{"formula": "clean α-Al2O3(0001)", "case": "O atom (bonded to C, and to Al of the surface) of intact adsorbed EtCOOH, adsorbed at a surface density of 0.73 × 10¹⁴ per cm²", "xc": "HSE06 ΔSCF on r2SCAN+rVV10 geometries", "remark": "not checked against measurements; at best metastable, as a reacted form is lower; less sure, as electrons probably drifted into a level that the hole pulls down", "core-level O 1s binding-energy shift (relative to O bonded to C in gaseous EtCOOH) [eV]": 1.36}
{"formula": "a-SiO2/a-InGaZnO4 stack", "case": "O atom (bonded to 2 Si at 1.62 to 1.63 Å with an angle of 132°; 5.6 Å into the amorphous SiO2 from the interface) in a stack", "xc": "HSE06 ΔSCF", "remark": "atoms' shifts narrowly missed their lab check; one small model of the interface; includes this model's interface dipole", "O 1s XPS peak shift towards higher binding energy from the average position inside the amorphous InGaZnO4 [eV]": 1.89}
{"formula": "InGaZnO4 (amorphous, low density, 5.53 g/cm³)", "case": "O atom (of a hydroxyl; neighbours Ga at 2.03 Å (which has 5 O), In at 2.08 Å (4 O); H at 0.981 Å; 0.98 Å from the defect) at interstitial H (charge +1; as a hydroxyl; nearest metals Ga at 2.4 Å, In at 2.7 Å, Ga at 2.8 Å, Zn at 2.9 Å and In at 3.5 Å)", "xc": "HSE06 ΔSCF on r2SCAN geometries", "remark": "a learned potential made the glass; without the cell's charged background, about 0.2 eV higher per unit of positive charge", "O 1s XPS binding energy shift vs. the mean over O atoms in the defect-free film [eV]": 2.08}
{"formula": "amorphous oxide with a metal composition of In:Ga:Zn = 5:1:3", "case": "O atom (neighbours In at 2.06 Å (which has 6 O), In at 2.08 Å (5 O), In at 2.09 Å (5 O), In at 2.46 Å (6 O); 3.97 Å from the defect) at interstitial H (charge -1; as H on metal; nearest metals In at 1.8 Å, In at 2.1 Å, Zn at 2.3 Å, In at 3.2 Å and In at 3.3 Å)", "xc": "HSE06 ΔSCF on r2SCAN geometries", "remark": "not checked against measurements; a learned potential made the glass; usually not the lowest form at this charge; includes a lasting rearrangement of the glass; without the cell's charged background, about 0.2 eV higher per unit of positive charge", "O 1s XPS binding energy shift vs. the mean over O atoms in the defect-free film [eV]": -0.19}